trigonal Co₄Cu₃Al₇ (space group P3m1)
functional: PBE
magnetic moment per atom: 0.2 μ_B/atom

hexagonal MnSi (space group P6₃/mmc), relaxed from the NiAs structure type
functional: PBEsol
remark: doubtful
magnetic moment per atom: 0.1 μ_B/atom
experiment: MnSi (phase not stated): saturation moment per atom = 0.2 μB (helimagnet, moments aligned by field)